{"formula": "the first intermediate in the aqueous cleavage of the Ta-O bond of TaO(OH)2-OTaO(OH)2 (a cluster model of Ta2O5) by HF", "case": "4 further explicit waters, etchant at 1 mol/L, a path on which the metal first binds the new group; at this point: with the bond whole and a new group other than water on the metal", "xc": "B3LYP-D4/C-PCM", "Ta–O_LG distance (LG: leaving group) [Å]": 1.897, "tantalum–fluorine distance in the new bond [Å]": 1.979, "∠(new bond, bond to LG) [degrees]": 164}